Crystal; Space group; System; Theory; Remark; Result
gas-phase dissociative electron attachment e⁻ + Y(NMe2)3 → Y(NMe2)2 + NMe2⁻; -; -; ωB97M-V//ωB97X-D3(BJ); not checked against measurements; thermochemical threshold at 0 K 3.10 eV
β-gallium sesquioxide; C2/m, no. 12; Cr-for-Ga substitution (Cr_Ga), Ga_oct site, q = +1, 2 unpaired electrons; r²SCAN; -; "on-site IFC of Cr (softest axis) 22.3 eV/Å²; on-site force constant of Cr along the intermediate principal axis 23.7 eV/Å²; Cr self-force constant along the stiffest principal axis 26.1 eV/Å²"
amorphous indium gallium zinc oxide with an atomic ratio of In:Ga:Zn = 1:2:1; -; "O atom (bonded to 1 In and 2 Ga; 3.09 Å from the defect) at an O vacancy (charge +2; the missing O was bonded to 2 In, 1 Ga and 1 Zn; nearest metals Ga at 2.1 Å, In at 2.3 Å, Zn at 2.6 Å, In at 3.1 Å and Zn at 3.3 Å)"; r²SCAN; "such values missed their lab check; a learned potential made the glass"; "¹⁷O quadrupolar coupling constant C_Q 4.47 MHz; ηQ 0.08"
free-standing (101) slab of tetragonal (P42/nmc) ZrO2 with 6 cation layers; -; indexed on a 3.6 × 3.6 × 5.2 Å cell, with 2 H2O taken up on each face, doped with 1 Ti for Zr per 45 Å² cell, dopants in the outermost cation layer; r2SCAN+rVV10; not checked against measurements; solution energy relative to rutile TiO2 and monoclinic ZrO2 -0.138 eV per Ti